PBEsol gives LaYAl2S6 (R32) (+1.2% biaxial strain in the (0001) plane) a lattice parameter a of 6.754 Å, a lattice parameter c of 14.96 Å, a ρ of 3.996 g/cm^3, an average nearest-neighbor distance ⟨d_NN⟩ of 2.466 Å, a shortest Y–X distance (X in the first shell) of 2.700 Å and a longest Y–neighbour distance in the first coordination sphere of 2.700 Å.
PBEsol gives BaPd2Sb2 (P4/mmm) (-1% biaxial strain in the (001) plane) a lattice parameter a of 4.453 Å, a lattice parameter c of 6.156 Å, a ρ of 8.076 g/cm^3, an average nearest-neighbor distance ⟨d_NN⟩ of 2.854 Å, a shortest Sb–X distance (X in the first shell) of 2.688 Å and a longest Sb–neighbour distance in the first coordination sphere of 3.144 Å.
PBEsol predicts that Ga5Al5C6As2 (P3m1) (+0.5% biaxial strain in the (0001) plane) has a lattice parameter a of 3.505 Å, a lattice parameter c of 24.11 Å, a ρ of 4.566 g/cm^3, an average nearest-neighbor distance ⟨d_NN⟩ of 2.080 Å, a shortest Ga–X distance (X in the first shell) of 1.986 Å and a longest Ga–neighbour distance in the first coordination sphere of 2.402 Å.
r2SCAN gives tetragonal CsO2 a lattice parameter a of 4.371 Å, a lattice parameter c of 7.251 Å, a ρ of 3.954 g/cm^3 and an average nearest-neighbor distance ⟨d_NN⟩ of 1.879 Å. When CsO2 (I4/mmm) is measured, a = 6.293 Å (tetragonal) and the density is 3.77 g/cm³ (tetragonal, 298 K).
PBE predicts that Ba2SbNbO6 (P4/mmm) has a lattice parameter a of 4.248 Å, a lattice parameter c of 8.580 Å, a ρ of 6.277 g/cm^3 and an average nearest-neighbor distance ⟨d_NN⟩ of 2.249 Å.
PBE predicts that Hf3NbC4 (Pm-3m) (at 16 GPa) has a lattice parameter a of 4.517 Å, a ρ of 12.19 g/cm^3, an average nearest-neighbor distance ⟨d_NN⟩ of 2.258 Å, a shortest Nb–X distance (X in the first shell) of 2.258 Å, a longest Nb–neighbour distance in the first coordination sphere of 2.258 Å and a (V − V_0)/V_0 of -5.424 %.
PBEsol gives Y3Sc2InN6 (P2/m) a lattice parameter a of 5.745 Å, a lattice parameter b of 3.333 Å, a lattice parameter c of 8.151 Å, a ρ of 5.909 g/cm^3, an average nearest-neighbor distance ⟨d_NN⟩ of 2.320 Å and an angle between the a and c axes of the conventional cell of 90.82 degrees.
r2SCAN predicts that InAl2N3 (Cmc21) (-1.5% uniaxial strain along [001]) has a lattice parameter a of 3.239 Å, a lattice parameter b of 17.24 Å, a lattice parameter c of 5.075 Å, a ρ of 4.940 g/cm^3, an average nearest-neighbor distance ⟨d_NN⟩ of 1.926 Å and a shortest In–X distance (X in the first shell) of 2.120 Å.